We ran HSE06@PBE on a two-dimensional crystal of gallium(II) telluride (GaTe) (isotropic in-plane strain of +1.5%) and found that its CBM depth below vacuum is 3.54 eV. When a sheet of GeBi2Te4 is calculated with GGA-PBEsol (remark: doubtful), the CBM depth below vacuum is 4.81 eV. We ran DFT-LDA on a two-dimensional crystal of molybdic oxide (MoO3) (isotropic in-plane strain of +1.5%) and found that its CBM depth below vacuum is 7.00 eV. When a two-dimensional crystal of BiSbSe3 is calculated with HSE06@PBE (remark: doubtful), the CBM depth below vacuum is 4.87 eV. When a two-dimensional crystal of Ti2Sn2TeS3Se4 (constrained to the Hf2Sn2TeS3Se4 lattice) is calculated with GGA-PBEsol (remark: doubtful), the CBM depth below vacuum is 5.69 eV. When a two-dimensional crystal of MnLa2Se2Te2 is calculated with vdW-DF2, the CBM depth below vacuum is 5.10 eV. We ran PBE0@PBE on a two-dimensional crystal of WMoSe4 and found that its CBM depth below vacuum is 2.97 eV. We ran HSE06@PBE on a two-dimensional crystal of PtZrSSe3 (isotropic in-plane strain of -0.75%) (remark: doubtful) and found that its CBM depth below vacuum is 4.58 eV. We ran DFT-LDA on a two-dimensional crystal of Sn2Si4As3P3 and found that its CBM depth below vacuum is 3.98 eV. When a two-dimensional crystal of BaSiCS (constrained to the PbSiCS lattice) is calculated with GGA-PBEsol (remark: doubtful), the CBM depth below vacuum is 4.57 eV. When a two-dimensional crystal of ScSbS3 is calculated with r²SCAN (remark: doubtful), the CBM depth below vacuum is 4.04 eV. When a two-dimensional crystal of Sn2GeS6 is calculated with GGA-PBEsol, the CBM depth below vacuum is 5.49 eV. We ran GGA-PBE on a two-dimensional crystal of molybdenum(IV) telluride (MoTe2) (isotropic in-plane strain of -1%) and found that its CBM depth below vacuum is 3.66 eV. When a two-dimensional crystal of GeSb2Se4 is calculated with HSE (remark: doubtful), the CBM depth below vacuum is 5.52 eV. We ran DFT-LDA on a two-dimensional crystal of zinc tungsten oxide (ZnWO4) and found that its CBM depth below vacuum is 4.51 eV. We ran GGA-PBE on a sheet of Ge2AsP (+3% biaxial strain in its plane) (remark: doubtful) and found that its CBM depth below vacuum is 4.13 eV. When a two-dimensional crystal of scandium(III) chloride (ScCl3) (constrained to the FeCl3 lattice) is calculated with LDA+U, the CBM depth below vacuum is 4.66 eV. We ran GGA-PBE on a two-dimensional crystal of GaAsSe2Te (remark: doubtful) and found that its CBM depth below vacuum is 5.27 eV. When a sheet of GeSb2Te4 (+1% uniaxial strain in its plane, at right angles to a shortest lattice vector, other dimensions held) is calculated with rSCAN (remark: doubtful), the CBM depth below vacuum is 4.31 eV. When a two-dimensional crystal of titanium(IV) telluride (TiTe2) is calculated with HSEsol, the CBM depth below vacuum is 4.99 eV. When a two-dimensional crystal of molybdenum(IV) sulfide (MoS2) is calculated with HSE06@PBE, the CBM depth below vacuum is 3.89 eV. When a two-dimensional crystal of vanadium(IV) selenide (VSe2) is calculated with HSE, the CBM depth below vacuum is 5.21 eV. When a two-dimensional crystal of boron monoarsenide (BAs) is calculated with GGA-PBE, the CBM depth below vacuum is 4.20 eV. When a two-dimensional crystal of SnGeSb4Te8 is calculated with HSE, the CBM depth below vacuum is 4.19 eV. When a two-dimensional crystal of CoCrCl6 is calculated with GGA-PBEsol, the CBM depth below vacuum is 5.33 eV. When a two-dimensional crystal of InSb3Te6 is calculated with GGA-PBE (remark: doubtful), the CBM depth below vacuum is 4.80 eV. When a two-dimensional crystal of MnMgSSe is calculated with GGA-PBEsol (remark: not the ground state; doubtful), the CBM depth below vacuum is 4.58 eV. When a sheet of InSbS3 is calculated with AM05, the CBM depth below vacuum is 4.50 eV. We ran GGA-PBEsol on a two-dimensional crystal of Mo2SeS3 (uniaxially strained by +2.4% along a shortest lattice vector, transverse dimensions unchanged) (remark: doubtful) and found that its CBM depth below vacuum is 4.02 eV. We ran GGA-PBE on a two-dimensional crystal of tungsten telluride (WTe2) and found that its CBM depth below vacuum is 3.62 eV. We ran rSCAN on a two-dimensional crystal of WMoS4 and found that its CBM depth below vacuum is 4.12 eV. We ran HSE06@PBE on a two-dimensional crystal of WMoSe3Te (uniaxial strain of +1.5% parallel to the shortest primitive vector) (remark: doubtful) and found that its CBM depth below vacuum is 3.55 eV.